With PBEsol, we obtain for Ti2NbVO8 (Cmm2) (at 6 GPa) a net magnetic moment μ of 0.16 μB/atom.
With PBE+U, we obtain for a nanosheet of VOCl a net magnetic moment μ of 0.67 μB/atom.
Calculations on the Mn-Pt-Ni compound Mn2PtNi5 (Pmmm, #47) with revPBE yield a net magnetic moment μ of 1.16 μB/atom.
Calculations on Cs2Ni3MnF12 (R-3m) with PBE+U yield a net magnetic moment μ of 0.50 μB/atom.
Calculations on the La-Fe-Ni compound LaFeNi4 (P-6m2, #187) with PBE yield a net magnetic moment μ of 0.63 μB/atom.
Calculations on WCo2Si (tungsten cobalt silicide) (Fm-3m, #225) with AM05 yield a net magnetic moment μ of 0.18 μB/atom.
Calculations on CuFeV2O6 (copper iron vanadium oxide) (R3, #146) with PBE+U yield a net magnetic moment μ of 0.70 μB/atom.
Calculations on SnCo3V3GeSi2 (Pm, #6) (at the lattice parameters of Mo3Co3SnGeSi2) with PBEsol (remark: doubtful) yield a net magnetic moment μ of 0.02 μB/atom.
Calculations on the Li-Mg-Mn-Pd compound Li2MgMnPd4 (R-3m, #166) with PBEsol yield a net magnetic moment μ of 0.56 μB/atom.
With HSEsol, we obtain for a sheet of MgFeClBr3 (+4% uniaxial strain in its plane, at right angles to a shortest lattice vector) a net magnetic moment μ of 0.67 μB/atom.
With PBE, we obtain for the Gd-Ni compound GdNi (Cmcm, #63) (-3.6% [001] uniaxial strain, lateral dimensions fixed) a net magnetic moment μ of 3.62 μB/atom. Measurements on unstrained GdNi (Cmcm) find a saturation moment per atom of 3.7 μB (bulk magnetization).
With LDA, we obtain for IrPtCo2Cu2 (P3m1) a net magnetic moment μ of 0.60 μB/atom.
With PBE, we obtain for the V-Rh-Co-Ga compound V6RhCo6Ga16 (Fm-3m, #225) a net magnetic moment μ of 0.05 μB/atom.
Calculations on ZrVSSe3 (P3m1, #156) with rev-vdW-DF2 yield a net magnetic moment μ of 0.18 μB/atom.
Calculations on CrGaO3 (chromium gallium oxide) (R32, #155) with PBEsol yield a net magnetic moment μ of 0.00 μB/atom.
Calculations on the Co-Au-In compound Co2Au3In3 (P3m1, #156) with rVV10 yield a net magnetic moment μ of 0.37 μB/atom.
With rev-vdW-DF2, we obtain for RuBiCl (P3m1) a net magnetic moment μ of 0.67 μB/atom.
With revPBE, we obtain for VNBr (Cmmm, #65) (external pressure of 6 GPa) a net magnetic moment μ of 0.19 μB/atom.
Calculations on the Ru-Fe compound RuFe4 (Fmmm, #69) with PBEsol yield a net magnetic moment μ of 1.96 μB/atom.
With WC, we obtain for the Fe-Pd compound Fe7Pd (Im-3m, #229) a net magnetic moment μ of 2.11 μB/atom.
With r²SCAN, we obtain for Cu3Sr2O4Br2 (I4/mmm, #139) a net magnetic moment μ of 0.10 μB/atom.
Calculations on VTiSSe3 (P3m1) with rev-vdW-DF2 yield a net magnetic moment μ of 0.16 μB/atom.
Calculations on a nanosheet of VSeTe (at the lattice parameters of MoSeTe) with PW91 yield a net magnetic moment μ of 0.33 μB/atom.
Calculations on Mn2ZnTe3 (P-3m1) with PBEsol yield a net magnetic moment μ of 1.35 μB/atom.